We ran HSE06@PBE on Ca2LaRuO6 (R-3) (constrained to the Sr2LaRuO6 lattice) and found that its magnetic moment is 0.30 μB/atom.
When MgCoO2 (R-3m) (at 2 GPa) is calculated with PBEsol, the magnetic moment is 0.75 μB/atom.
We ran PBE on YFe3AlSi (P63/mmc) and found that its magnetic moment is 0.74 μB/atom.
We ran LDA on Ti2MnCo (P4/mmm) and found that its magnetic moment is 0.00 μB/atom.
When a two-dimensional structure of HfVSe2Te2 is calculated with PBEsol, the magnetic moment is 0.23 μB/atom.
We ran r2SCAN on Fe2NiAs2O8 (P21/c) and found that its magnetic moment is 0.00 μB/atom.
We ran HSEsol on Bi2AlFeO6 (R3) (+3% [0001] uniaxial strain, lateral dimensions fixed) (remark: not the ground state) and found that its magnetic moment is 0.50 μB/atom.
When LaNi4Cu (P-6m2) (ε_[0001] = +1.5%, uniaxial) is calculated with SCAN (remark: doubtful), the magnetic moment is 0.16 μB/atom.
We ran PBE on HfMnW (Imma) and found that its magnetic moment is 0.25 μB/atom.
We ran PBE on FeCo2Ni (I4/mmm) and found that its magnetic moment is 1.62 μB/atom.
We ran r2SCAN on Ta4OsFe2Ir (R-3m) and found that its magnetic moment is 0.51 μB/atom.
We ran PBE on Ni5Au3 (I4/mmm) and found that its magnetic moment is 0.28 μB/atom.
When CoNiC2O6 (R-3) (-1.6% biaxial strain in the (10-10) plane) is calculated with PBE, the magnetic moment is 0.10 μB/atom.
When CdMnTe2 (P4/mmm) is calculated with PBE (remark: not the ground state), the magnetic moment is 1.20 μB/atom.
We ran PBEsol on MoF3 (R-3c) and found that its magnetic moment is 0.00 μB/atom.
We ran WC on Ba2TiRuO6 (P4/mmm) (biaxially strained by -0.5% in the (001) plane) (remark: doubtful) and found that its magnetic moment is 0.00 μB/atom.
When AgCrTe2 (R3m) is calculated with r2SCAN+rVV10, the magnetic moment is 0.75 μB/atom.
We ran r2SCAN on Cs4V2O7 (P63/mmc) and found that its magnetic moment is 0.00 μB/atom.
We ran RPBE on Na2Mn2AsSb (P4mm) and found that its magnetic moment is 0.00 μB/atom.
We ran RPBE on CoTa2O6 (P42/mnm) (ε_[100] = -0.75%, uniaxial) and found that its magnetic moment is 0.33 μB/atom.
We ran AM05 on MnFePdNi5 (Amm2) (ε_[010] = -3.6%, uniaxial) and found that its magnetic moment is 1.21 μB/atom.
When MnCoPt3Ni3 (P-4m2) is calculated with LDA, the magnetic moment is 0.00 μB/atom.
When full-Heusler VFe2Sn is calculated with WC (remark: not the ground state), the magnetic moment is 0.22 μB/atom.
We ran WC on bcc Fe and found that its magnetic moment is 2.12 μB/atom. Experimentally, it has a saturation moment per atom of 2.221 μB (extrapolated to 0 K).